Calculated properties

compound; symmetry; case; method; result
Sc6AsN5; P31m; -; r²SCAN; "C33 126.2 GPa; C44 62.50 GPa; polycrystalline Poisson's ratio ν (Hill average) 0.353; speed of sound (longitudinal, polycrystalline) 7.006 km/s; aggregate shear-wave velocity VS 3.335 km/s; Debye temperature from elastic constants 445.0 K"
LiPtVZn; F-43m, cubic; at the lattice parameters of LiNbPtZn; N12; bulk modulus K 97 GPa
N3ScTi2; P-3m1, trigonal; -; r²SCAN; density of states within about 0.2 eV of the Fermi energy 0.320 states/eV per atom
Ni7V; Fm-3m, cubic; +3% (001) biaxial strain; AM05+SOC; "density of states within about 0.2 eV of the Fermi energy 1.306 states/eV per atom; highest spin moment of any atom 0.520 Bohr magnetons; maximum absolute site-resolved orbital moment m_orb 0.066 Bohr magnetons"
AlNi3Rh3Ru; R3m, rhombohedral; at the lattice parameters of RuNi3Cu3Al; r²SCAN; density of states within about 0.2 eV of the Fermi energy 1.120 states/eV per atom
Ge6Si5C3; Cm; -2% uniaxial strain along [001]; r²SCAN; V/N 16.5 Å³ per atom
Li2HgSiSe4; Pmn21; -; r²SCANh; computed band gap 2.37 eV
ZnZrF6 (zinc hexafluorozirconate); R-3m, rhombohedral; at the lattice parameters of CdZrF6; PBE0; computed minimum direct energy gap 9.121 eV